DFT results

orthorhombic UB₂C | r2SCAN | mean atomic volume: 10.7 Å³ per atom
niobium diarsenide (NbAs₂) (#12), Nb-site Cr (CrNb), 16.7% Cr substitution | PBEsol | calculated energy gap between occupied and unoccupied states: 0.000 eV
Sr₂Cu₂CoO₂S₂ (#139), (100) surface, 7.6 Å thick | PBEsol | net magnetization: 0.26 μ_B/atom
ordered Ge₀.₅Si₀.₅O₂ (#47), neutral Si vacancy (VSi) (site 2 of 2), calculated in a cell of 48 atoms | HSE06 | calculated largest Eg near the Fermi energy: 3.404 eV | calculated energy gap between occupied and unoccupied states: 0.351 eV | total spin moment ms of the cell: 4 Bohr magnetons | largest local magnetic moment (spin contribution): 0.668 Bohr magnetons
Fe₅Ir (#123), (110) surface, 7.9 Å thick | HSE06 (remark: doubtful: it includes the strain energy of another functional's geometry) | surface formation energy: 2.37 J/m2
Hf₂Zr₃Sb₃ (#193) | r2SCAN | DOS within ~0.4 eV of EF: 0.790 states/eV per atom
ZrSe2I2 (C2/m), sheet, 3 layers | HSE03+SOC | EA: 4.30 eV
rock-salt neptunium monophosphide, P-site Se (SeP), 12.5% Se substitution | PBEsol | DOS within ~0.4 eV of EF: 2.987 states/eV per atom | spin polarization around the Fermi energy: 84.63 % | total spin moment ms of the cell: 29.51 Bohr magnetons | largest local magnetic moment (spin contribution): 3.207 Bohr magnetons
FeNb₂S₆ (#12), 2D form, 1-layer | HSE06 (remark: doubtful: it includes the strain energy of another functional's geometry) | E_form: -0.90 eV per atom
CoNiGe (#26), (110) surface, 10.0 Å thick | PBEsol | DOS within ~0.2 eV of EF: 0.921 states/eV per atom | spin polarization around the Fermi energy: -25.52 % | largest local magnetic moment (spin contribution): 1.310 Bohr magnetons
ScMn₂Ga₄ (#139) | PBEsol | net magnetization: 0.50 μ_B/atom
dititanium carbide (Ti₂C) (#141), Ti-site Ru (RuTi), substitution level 1/16 | r²SCAN+SOC | DOS within ~0.4 eV of EF: 0.646 states/eV per atom
VSnS4 (Imma), (110) surface, 4.9 Å film | r2SCAN | average nearest-neighbor distance: 2.276 Å | z_max − z_min of the slab's atomic positions: 3.195 Å | minimum nearest-neighbour distance: 2.191 Å
Ti₄AuZnC₂ (#187) | PET-OMAD-S (machine-learned potential) | single-crystal elastic constant C44: 50.04 GPa | polycrystalline Poisson's ratio ν (Hill average): 0.296 | longitudinal acoustic velocity (polycrystalline average): 5.506 km s⁻¹ | polycrystalline transverse sound velocity: 2.964 km s⁻¹ | ΘD (elastic): 414.9 K
ordered FeSi₀.₇₅Ge₁.₂₅ (#5) | PET-OMat-S (machine-learned potential) | polycrystalline transverse sound velocity: 3.257 km s⁻¹ | ΘD (elastic): 427.5 K
Hf₃Ti₂TaN₆ (#12) | PET-MAD-S 1.6 (machine-learned potential) | incompressibility: 239 GPa
Hf4N5 (I4/m) | r2SCAN | crystal density: 11.62 g/cc | average nearest-neighbor distance: 2.164 Å | a-axis lattice constant: 7.133 Å | c-axis length: 4.401 Å | mean interatomic distance between nitrogen and its 4 nearest neighbouring atoms: 2.193 Å
paraguanajuatite (bismuth(III) selenide), Bi-site Sc (ScBi), substitution level 1/14 | r2SCAN (remark: doubtful: it includes the strain energy of another functional's geometry) | substitution energy E_sub: -3.65 eV
B19 TiAu martensite, (100) surface, 13.8 Å thick | r2SCAN | surface formation energy: 1.65 J/m2
Nb₄AgSnC₂ (#187) | HSE12s | DOS within ~0.4 eV of EF: 0.448 states/eV per atom
Mo₃Si₄C₇ (#160), Si-site Sb (SbSi) (site 2 of 4), 25% Sb substitution | r2SCAN | DOS within ~0.4 eV of EF: 0.375 states/eV per atom
K₂PdF₃Br (#38) | r2SCAN (remark: doubtful) | effective mass of electrons: 1.26 mₑ
Co3Cu4 (R3m), (11-20) surface, 6.2 Å film | PBEsol | DOS within ~0.2 eV of EF: 0.791 states/eV per atom | spin polarization around the Fermi energy: -59.05 % | largest local magnetic moment (spin contribution): 1.851 Bohr magnetons
Co₃Ag₂ (#156) | HISS (remark: doubtful: the cell isn't fully relaxed) | DOS within ~0.4 eV of EF: 0.231 states/eV per atom | spin polarization around the Fermi energy: -3.14 % | largest local magnetic moment (spin contribution): 2.340 Bohr magnetons
CdZn₆O₇ (#44), Zn-site Cu (CuZn) (site 3 of 3), substitution level 1/12 | r²SCAN+D4 | substitution energy E_sub: 2.48 eV
6H-barium ruthenate, O-site Se (SeO) (site 2 of 2), substitution level 1/18 | r2SCAN | a-axis lattice constant: 5.790 Å | c-axis length: 14.28 Å | average nearest-neighbor distance at the 2-coordinate dopant site: 2.371 Å | relative change in volume per atom: 5.253 %
ZrAg₃S₄ (#215), neutral antisite Ag on the Zr sublattice (AgZr), calculated in a cell of 32 atoms | r2SCAN (remark: doubtful: the average over energy may be far from the value at the Fermi level itself, and can even change the other way) | DOS within ~0.4 eV of EF: 0.681 states/eV per atom
TaRh3, (0001) film, about 11 Å thick, with Ni for the outermost Rh | PBEsol | WF: 4.92 eV
ordered Cd₀.₆₂₅Hg₀.₃₇₅Te (#81), neutral Cd vacancy (VCd) (site 1 of 4), 32-atom cell, chemical potentials of the pure elements | r2SCAN | ΔEf: 2.58 eV
La₂ZnN₂ (#139), Zn-site Al (AlZn), substitution level 1/5 | BEEF-vdW | substitution energy E_sub: -0.73 eV
LaPd₃In₂ (#194) | optB88-vdW | DOS within ~0.4 eV of EF: 0.529 states/eV per atom
BaSr₂Mg₂In₂ (#166) | PBEsol | DOS within ~0.2 eV of EF: 0.673 states/eV per atom | modulus of rigidity (Hill average): 16.51 GPa | isotropic Young's modulus in the Voigt–Reuss–Hill (VRH) scheme: 40.04 GPa | single-crystal elastic constant C11: 59.01 GPa | single-crystal elastic constant C12: 17.02 GPa | single-crystal elastic constant C13: 14.36 GPa